formula & space group & functional & remark & result \\
\hline
Li2BaCaSbAs & C2/m, no. 12 & MACE-MPA-0 (machine-learned potential) & - & formation enthalpy -0.97 eV atom⁻¹ \\
Au2ZnSiSe2S2 & C2, no. 5 & DSH & - & computed band gap 1.92 eV \\
VPd & Pmma, no. 51 & MEAM (force field) & without LO-TO splitting & highest phonon wavenumber at q = 0 (without LO–TO splitting) 254 cm⁻¹ \\
CaGeF6 & R-3, no. 148 & r2SCAN & doubtful: two programs disagree under PBEsol & volume per atom 14.3 A^3/atom \\
Pd4Pt2Ge3 & Amm2, no. 38 & PET-OMat-S (machine-learned potential) & - & GH 35.81 GPa; Hill Young's modulus EH 99.98 GPa; Γ-point frequency of the computational cell's topmost phonon branch 232.0 cm⁻¹; polycrystalline Poisson's ratio ν (Hill average) 0.396; longitudinal sound speed in the polycrystalline material 4.131 km s⁻¹; transverse wave speed cT in a polycrystalline solid 1.715 km s⁻¹ \\
Sr4ZnCuO6 & C2/m, no. 12 & HSE06 & - & computed band gap 2.51 eV \\
PbGeP2 & I-42d, no. 122 & LDA & doubtful: it includes the strain energy of another functional's geometry & formation enthalpy 0.14 eV atom⁻¹ \\
Cu3InGa2Te6 & Cm & PBEsol & - & formation enthalpy -0.18 eV atom⁻¹ \\